the rhombohedral Mg3Al3N5(10-11) surface in R3m, rhombohedral was studied in r²SCAN, where its γ_surf equals 1.68 J/m^2.
Within r2SCAN+rVV10, the wurtzite GaAs(21-30) surface in P63mc, hexagonal is found to have a γ_surf of 0.77 J/m^2. Measurements on GaAs (zinc-blende, F-43m) find a surface energy of 0.86 J/m² ((110) face).
The (331) surface of MgAgSb in F-43m was studied in r²SCAN, where its γ_surf equals 0.45 J/m^2.
the trigonal Al2Ti3Si2O13(11-22) surface in P31m, trigonal was studied in r²SCAN, where its γ_surf equals 1.34 J/m^2.